β-niobium hemicarbide was studied in PBEsol, where its V/N equals 14 Å3/atom.